Compound & Space group & Method & Calculated band gap [eV] \\
\hline
trigonal Mo$_2$CClF & P3m1, no. 156 & HSE06 & 0.72 \\
orthorhombic InAgK$_2$P$_2$ & Ibam, no. 72 & HSE06 & 2.03 \\
orthorhombic Na$_2$Ge$_3$O$_7$ & Cmc2$_1$, no. 36 & HSE06 & 5.00 \\
tetragonal Ga$_2$MgSiN$_4$ & I$\bar{4}$2m, no. 121 & HSE06 & 4.21 \\
monoclinic Ga$_4$BaO$_7$ & C2/c, no. 15 & HSE06 & 4.28 \\
monoclinic KN$_3$ & C2/m, no. 12 & r2SCAN & 4.71 \\
tetragonal SbBO$_4$ & I$\bar{4}$, no. 82 & HSE06 & 4.82 \\
orthorhombic KBO$_2$ & Pnma, no. 62 & HSE06 & 5.99 \\